{"formula": "PuCu2LaO2Se2", "sg": "P4mm, No. 99", "xc": "r2SCAN", "net moment [μB per atom]": 0.62}
{"formula": "corundum-type vanadium trioxide", "xc": "LDA", "net moment [μB per atom]": 0.00}
{"formula": "L12 Pt3Tm", "xc": "PBE0", "remark": "4f moments left out", "net moment [μB per atom]": 0.00}
{"formula": "HfCs6S4", "sg": "P63mc, No. 186", "xc": "r2SCAN+rVV10", "net moment [μB per atom]": 0.00}
{"formula": "Mn2VTi3", "sg": "P4/mmm, No. 123", "xc": "r2SCAN", "net moment [μB per atom]": 0.42}
{"formula": "Rb3K2UO6", "sg": "C2/m", "xc": "r2SCAN", "net moment [μB per atom]": 0.00}
{"formula": "Zr4TaC4", "sg": "I4/m", "xc": "r2SCAN", "net moment [μB per atom]": 0.00}
{"formula": "AlCs6S4", "sg": "P63mc, No. 186", "xc": "r2SCAN+rVV10", "net moment [μB per atom]": 0.00}